Computed values

| crystal | case | method | remark | infrared intensity (per cell, summed over both in-plane directions) [km/mol] |
|---|---|---|---|---|
| α-cristobalite SiO2(101) with 4.9 single silanols per nm² | band of the Si-O stretch of OH bonded to Si (mixed with the bend of OH bonded to Si; motion of the slab's own bonds; 5 modes per cell) at the reacting site before the step O-H* + RuCp2 → O-Ru(C5H5)* + CpH, 1.6 nm² cell | DFT-PBEsol | not checked against measurements; rough, from few k-points | 610 |